crystal; symmetry; case; experiment; functional; result
Rb4SnO4; No. 19; -; -; r2SCAN; E_f -1.6 eV atom⁻¹
PbBiMnO4; No. 14; -; -; r2SCAN+U; energy above the convex hull of competing phases 21 meV atom⁻¹
Cs2CuVTe3S; P-1; -; -; HSE06; calculated energy band gap 1.5 eV
TmOCl; No. 166; -; -; r2SCAN+D4; mean atomic volume 18 Å^3/atom
Cs2RbSrSiS4I; No. 14; temperature: 300; -; r2SCAN; lattice contribution to the c-axis thermal conductivity at 300 K from Boltzmann transport theory at the r2SCAN level 0.30 W/(m K)
arsenious oxide; No. 4; -; -; r2SCAN; r2SCAN electronic dielectric constant 3.65
K2BiVO6; No. 62; temperature: 900, bands: hse06, doping: 19; -; r2SCAN's bands fitted to HSE06's (with spin-orbit coupling); signed HSE06+SOC energy gap of the underlying bands (negative = overlap) 2.87 eV
Pt2Te3; No. 166; -; -; the bands' velocities (r2SCAN, with PBEsol's spin-orbit correction); r²SCAN intraband plasma frequency with spin-orbit coupling correction, if any 2.91 eV
NaZnGa3As2Se2; No. 156; -; -; r2SCAN; "ρ 4.85 g/cm3; energy above the convex hull of competing phases 24 meV atom⁻¹; cohesive energy 3.10 eV atom⁻¹"
Y4MnGa12; Im-3m; -; -; r2SCAN; calculated energy band gap 0.0 eV
ScPt6In; No. 225; -; -; r2SCAN; "G 82 GPa; elastic modulus (E) 218 GPa"
In3SnO6; No. 146; -; -; r2SCAN; "G 57 GPa; elastic modulus (E) 154 GPa"
CuGaOS; No. 14; -; -; r2SCAN+rVV10; mean atomic volume 16 Å^3/atom
alpha-MnSe; Fm-3m; -; density 5.59 g/cm³ (cubic, 288 K), cohesive energy 680 kJ/mol, or 3.52 eV per atom (heats of formation); r2SCAN; "ρ 5.58 g/cm3; energy above the convex hull of competing phases 40 meV atom⁻¹; cohesive energy 3.78 eV atom⁻¹"
ZnTcO3; R3c; -; -; r2SCAN; "ρ 6.59 g/cm3; energy above the convex hull of competing phases 43 meV atom⁻¹; cohesive energy 4.86 eV atom⁻¹"
Mg3Ta3Au4; No. 123; -; -; r2SCAN; "ρ 13.14 g/cm3; energy above the convex hull of competing phases 42 meV atom⁻¹; cohesive energy 4.64 eV atom⁻¹; density of states at the Fermi level 0.40 per eV per atom"